Simulation summary

Crystal; Space group; Case; Theory; Result
LaYAl2O6; R32; -0.8% biaxial strain in the (0001) plane; HSE06@PBE; calculated bandgap 6.63 eV
FePtPd; #44; -; GGA-PBE; E_f -0.16 eV/atom